At the evGW0@r²SCAN level, Au4 K4 S1 Se3 (Pm, monoclinic) shows a calculated band-gap energy of 3.45 eV.